Calculated properties

crystal	system	theory	remark	initial-state chemical shift of the Ga 1s binding energy from its mean in the defect-free film [eV]	defect-induced initial-state shift in the Ga 1s binding energy of the same atom [eV]
amorphous ternary oxide containing gallium and zinc in a mole ratio of 5 to 1	Ga atom (bonded to 4 O; 3.84 Å from the defect) at an O vacancy (charge +2; the missing O was bonded to 2 Ga and 1 Zn; nearest metals Ga at 2.0 Å, Ga at 2.1 Å, Zn at 2.5 Å, Ga at 3.6 Å and Zn at 3.7 Å)	DFT (r2SCAN)	not checked against measurements; a learned potential made the glass; without the cell's charged background, about 0.2 eV higher per unit of positive charge; with the core hole its sign may differ	0.37	0.21
glassy Ga2O3	Ga atom (bonded to 4 O; 3.62 Å from the defect) at an O vacancy holding one H (charge +1; as H on metal; the missing O was bonded to 3 Ga; nearest metals Ga at 1.9 Å, Ga at 2.0 Å, Ga at 2.4 Å, Ga at 2.8 Å and Ga at 3.6 Å)	DFT (r2SCAN)	not checked against measurements; a learned potential made the glass; without the cell's charged background, about 0.2 eV higher per unit of positive charge; with the core hole its sign may differ	-0.03	0.10
amorphous ternary oxide containing indium and gallium in a mole ratio of 1 to 2	Ga atom (neighbours O at 1.82, 1.86 and 1.86 Å; H at 1.61 Å; nearest metal Ga at 3.02 Å; 1.61 Å from the defect) at an O vacancy holding one H (charge -1; as H on metal; the missing O was bonded to 3 Ga; nearest metals Ga at 1.9 Å, Ga at 2.1 Å, Ga at 2.4 Å, Ga at 2.7 Å and Ga at 3.4 Å)	DFT (r2SCAN)	not checked against measurements; a learned potential made the glass; it may ionize in a larger cell; metals trap two of the electrons, and in HSE06 such forms are almost never as stable as charge +1; without the cell's charged background, about 0.2 eV higher per unit of positive charge; with the core hole its sign may differ	0.17	0.02
amorphous ternary oxide containing gallium and zinc in a mole ratio of 2 to 1	Ga atom (bonded to 4 O; 3.17 Å from the defect) at an O vacancy (charge 0; the missing O was bonded to 2 Ga and 1 Zn; nearest metals Zn at 1.3 Å, Ga at 1.6 Å, Ga at 2.8 Å, Ga at 3.2 Å and Ga at 3.5 Å)	DFT (r2SCAN)	not checked against measurements; a learned potential made the glass; includes a lasting rearrangement of the glass; with the core hole its sign may differ	0.36	-0.18
amorphous In-Ga oxide (In:Ga = 1:5)	Ga atom (bonded to 4 O; 2.37 Å from the defect) at interstitial H (charge -1; as a hydroxyl; nearest metals Ga at 2.4 Å, In at 2.6 Å, Ga at 2.7 Å, Ga at 2.9 Å and Ga at 2.9 Å)	DFT (r2SCAN)	not checked against measurements; a learned potential made the glass; metals trap two of the electrons, and in HSE06 such forms are almost never as stable as charge +1; without the cell's charged background, about 0.2 eV higher per unit of positive charge; with the core hole its sign may differ	0.31	0.10